Simulation summary

1. InSiS3 [C2/m], Cl(S), site multiplicity 4, Wyckoff letter i, coordinates 0.31, 0, 0.11: r²SCAN+rVV10 with HSE06 band edges (remark: further charges may be stable) charge-state transition level (+1/-1) referenced to the VBM 1.62 eV, charge-state transition level (+1/-1) under the CBM 0.66 eV
2. Ga2SnTe [I-42d], (101) surface, ending in half a plane of Ga over Te: r²SCAN+rVV10 direction-averaged surface stress (tensile positive) 1.4 N/m
3. α-gallium(III) phosphate [P3_121], Zn(Ga): r²SCAN with HSE06 band edges (remark: further charges may be stable) charge-state transition level (0/-1) referenced to the VBM 2.28 eV, charge-state transition level (0/-1) under the CBM 4.41 eV
4. BeZn3Te4 [P-43m], Zn(i): r²SCAN+rVV10 with HSE06 band edges (remark: further charges may be stable) emission FWHM at 300 K for electron capture in charge state +1 0.26 eV
5. Hg2AgBS4(010) surface [Pmn2_1], terminated by S over Ag, from the bulk band edges: r2SCAN VBM depth below vacuum 6.3 eV
6. triclinic disilver dimolybdate, C(O), site multiplicity 2, Wyckoff letter i, coordinates 0.14, 0.75, 0.84: r²SCAN with HSE06 band edges charge-state transition level (+4/+3) referenced to the VBM 1.46 eV, charge-state transition level (+4/+3) under the CBM 1.62 eV, charge-state transition level (+3/+1) referenced to the VBM 1.51 eV, charge-state transition level (+3/+1) under the CBM 1.57 eV, charge-state transition level (-1/-2) referenced to the VBM 2.18 eV, charge-state transition level (-1/-2) under the CBM 0.91 eV
7. CuBa2TeO6(010) surface [P-1], terminated by Ba over O: r2SCAN Cu magnetic moment (topmost sites, within atomic spheres) 0.63 μB
8. Fe2MnI6Br2 [P-3]: r²SCAN+U+rVV10 monolayer electron affinity 5.67 eV, monolayer total magnetic moment 5 μB per formula unit, geometric thickness of one layer (without vdW radii) 9.64 angstrom, monolayer strain on release from the crystal 0.0 %, bulk interlayer spacing 9.73 angstrom, shortest interatomic distance between layers 3.98 angstrom